We ran transition-state theory on rev-vdW-DF2//r2SCAN+rVV10 (no better than guessing on published processes) on the initial uptake of MoO2Cl2 after the inhibitor butanethiol (100 Pa; a full layer wherever it stays) on Si(100)-(2×1), with one OH and one H on each dimer, and every OH on the same side of the row versus amorphous HfO2 with 6.7 OH per nm² (precursor at 10 Pa) (remark: this method missed its lab check on sticking probabilities; first steps on ideal surfaces, not a film's selectivity; one patch of a glass that a learned potential made; the limits are for a further step that takes 1 s or no time; this approach missed its lab check on selectivity) and found that its lower limit of log10 of the uptake rate on hydroxylated Si over that on HfO2 (250 °C) is -2.6 and its upper limit of log10 of the uptake rate on hydroxylated Si over that on HfO2 (250 °C) is 1.2.